Calculated properties

With DD-PBE0 on HSE06 geometries, we obtain for a substitutional Be dopant complexed with the vacancy in diamond (carbon) (charge -1, spin 1/2, about Cs symmetry, nucleus: Be with 3 C at 1.74 to 1.81 Å, part of the defect, 2.31 Å from the atom with the most spin) a ⁹Be Fermi contact parameter of 5.74 MHz, an axial component b of the beryllium-9 hyperfine tensor (A∥ = A_iso + 2b) of -0.88 MHz, an e²qQ/h (⁹Be) of -0.64 MHz and a ∫(ρ↑ − ρ↓) dV over the atom's Voronoi cell of -0.013 electrons. Calculations on Be substituting for Si in 4H-silicon carbide (4H polytype, charge 0, spin 1, on the hexagonal site of Si, about Cs symmetry, nucleus: Be with 3 C at 1.77 to 2.06 Å, part of the defect, 2.06 Å from the atom with the most spin) with PBEsol on HSE06 geometries yield a ⁹Be Fermi contact parameter of 1.30 MHz, an axial component b of the beryllium-9 hyperfine tensor (A∥ = A_iso + 2b) of 0.52 MHz, an e²qQ/h (⁹Be) of -1.08 MHz and a ∫(ρ↑ − ρ↓) dV over the atom's Voronoi cell of 0.093 electrons.